An O atom (bonded to 4 Zn; 2.82 Å from the defect) at an O vacancy holding one H (charge -1; as H on metal; the missing O was bonded to 1 In and 3 Zn; nearest metals Zn at 1.6 Å, Zn at 1.9 Å, In at 2.1 Å, Zn at 2.5 Å and Zn at 3.1 Å) in amorphous In-Zn mixed oxide with a molar In-to-Zn ratio of 1:5 was studied in r2SCAN meta-GGA (remark: not checked against measurements; a learned potential made the glass; it may ionize in a larger cell; metals trap two of the electrons, and in HSE06 such forms are almost never as stable as charge +1; without the cell's charged background, about 0.2 eV higher per unit of positive charge; with the core hole its sign may differ), where its O 1s binding energy shift in the initial-state approximation, relative to the O mean in the pristine film equals 0.18 eV and its O 1s BE shift (initial state only, same atom, defective minus pristine) equals -0.20 eV.

Within r2SCAN meta-GGA, an O atom (bonded to 3 Ga; 3.99 Å from the defect) at interstitial H (charge -1; as a hydroxyl; nearest metals Ga at 2.4 Å, Ga at 2.6 Å, Ga at 2.7 Å, Ga at 2.7 Å and Ga at 2.8 Å) in amorphous In-Ga mixed oxide with a molar In-to-Ga ratio of 1:5 (remark: such values missed their lab check; a learned potential made the glass; metals trap two of the electrons, and in HSE06 such forms are almost never as stable as charge +1) is found to have a ¹⁷O quadrupole coupling constant (C_Q) of 5.67 MHz and a quadrupolar asymmetry of 0.29.

Within transition-state theory on r2SCAN+rVV10 with RPBE's prefactor, one adsorbed Mn atom on an Fe(100) substrate (remark: this method missed its lab check on barriers; functionals disagree on its spin; the prefactor is assumed, and may be tenfold off) is found to have a Γ$_{ex}$ per path for adatom exchange with a surface atom at 25 °C of 0.012 s⁻¹, a Γ$_{ex}$ per path for adatom exchange with a surface atom at 100 °C of 8.9 s⁻¹, a Γ$_{ex}$ per path for adatom exchange with a surface atom at 250 °C of 16000 s⁻¹ and a Γ$_{ex}$ per path for adatom exchange with a surface atom at 400 °C of 1e+06 s⁻¹.

Within transition-state theory on PBEsol, one adsorbed Ag atom on an Ir(110) substrate (remark: the same calculation in r2SCAN+rVV10 missed its lab check on barriers) is found to have a single-path hopping rate in the most favorable direction at 25 °C of 3300 s⁻¹, a single-path hopping rate in the most favorable direction at 100 °C of 200000 s⁻¹, a single-path hopping rate in the most favorable direction at 250 °C of 2e+07 s⁻¹ and a single-path hopping rate in the most favorable direction at 400 °C of 2.7e+08 s⁻¹.

A Ta interstitial defect in hexagonal GaN (overall spin moment 1 μB when the defect charge is +4, 0 μB when it is +3, metastable arrangement when it is +4) was studied in r2SCAN meta-GGA (remark: the same atoms are lower as another defect; an unsure charge correction; such values missed their lab check), where its photoluminescence linewidth at 0 K for recombination of a conduction-band electron with the defect in charge state +4 equals 0.40 eV.

Ni at the Σ3 (112)[1-10] symmetric tilt grain boundary in fcc Rh (substituting for Rh, 2.83 solute atoms per nm²) was studied in LDA + Landauer transport (remark: the same calculation in r2SCAN missed its lab check on pure metals' clean boundaries; the functionals differ widely on the added resistance; what a magnetic solute adds depends strongly on the functional; the functionals differ on the solute's moment; may not be converged; its magnetic state is unsure), where its excess specific resistance relative to the clean boundary equals 0.026 fΩ m², its areal resistance equals 0.410 fΩ m², its average reflection probability R equals 48.6 % and its ballistic Landauer conductance per unit area equals 1.185 ×10¹⁵ S/m².

the gas-phase protolysis MoHCp(CO)3 + CH3OH → Mo(CH3O)Cp(CO)3 + H2 was studied in ωB97M-V on a saddle from the learned potential OrbMol-v2 (remark: not checked against measurements; DFT didn't confirm this saddle), where its relative electronic energy ΔE of the singlet TS (separated reactants as zero) equals 223.2 kJ/mol.

Within PBEsol ΔSCF on r2SCAN geometries, an O atom (bonded to 3 Hf at 2.11 to 2.25 Å and 1 Ta at 2.23 Å; 3.8 Å from the defect's centre; 2.2 Å into the monoclinic HfO2(001) from the electrode's outer plane) at an O vacancy (2.1 Å into the monoclinic HfO2(001) from the electrode's outer plane) in a stack of (001)-oriented monoclinic HfO$_2$ between (001)-oriented TaC electrodes (remark: atoms' shifts narrowly missed their lab check; one small model of the interface; the stack has a lower, rebuilt form; atoms move off their sites; the oxide's binding energies are probably too high) is found to have an O 1s CEBE (zero at E$_F$, scale calibrated to one measured line) of 531.35 eV.

Within r2SCAN+rVV10, the reaction PH2C(CH3)3(g) → PHC(CH3)3* + H* (dissociative adsorption) at the two atoms of one dimer (bare As and bare As) on clean GaAs(001) beta2(2x4) (first-layer dimer, supercell area 2.55 nm²) (remark: not checked against measurements) is found to have an E(product) − E(separated reactants) of -0.32 eV.

An O atom (bonded to 2 In and 1 Zn; 3.50 Å from the defect) at an O vacancy (charge +2; the missing O was bonded to 3 In and 1 Zn; nearest metals In at 2.0 Å, Zn at 2.3 Å, In at 2.4 Å, In at 2.7 Å and In at 3.5 Å) in amorphous In-Zn mixed oxide with a molar In-to-Zn ratio of 1:3 was studied in r2SCAN meta-GGA (remark: such values missed their lab check; a learned potential made the glass; includes a lasting rearrangement of the glass), where its ¹⁷O quadrupole coupling constant (C_Q) equals 4.52 MHz and its quadrupolar asymmetry equals 0.18.

the reaction 2 Ni(dmap)2(g) + SiHCl3(g) + H2(g) → Ni2Si(s) + 2 Hdmap(g) + 2 CH3N(CH3)CH2C(CH3)O(g) + 3 HCl(g) (Hdmap: 1-dimethylamino-2-propanol, dmap: 1-dimethylamino-2-propoxide) was studied in rev-vdW-DF2 (remark: this method missed its lab check, putting depositions too far uphill), where its ΔE$_{rxn}$ (electronic) equals 0.82 eV, its ΔG$_{rxn}$ (200 °C, each gas at 1 bar) equals -2.38 eV, its ΔG$_{rxn}$ (300 °C, each gas at 1 bar) equals -3.01 eV and its ΔG$_{rxn}$ (400 °C, each gas at 1 bar) equals -3.64 eV.

the reaction SiH2I2* → SiH2I* + I* on Si-terminated IrSi(011) (axes b < a < c) precovered with 19.1 Ir per nm² (1.57 nm² cell) was studied in harmonic transition-state theory on rev-vdW-DF2 (remark: this method missed its lab check on clean surfaces' barriers; it may split as it lands; the surface itself rearranges; the saddle is mainly another motion than the bond's breaking), where its log10 k$_{fwd}$ (s⁻¹) at 200 °C equals 9.5, its log10 k$_{fwd}$ (s⁻¹) at 300 °C equals 10.0 and its log10 k$_{fwd}$ (s⁻¹) at 400 °C equals 10.4.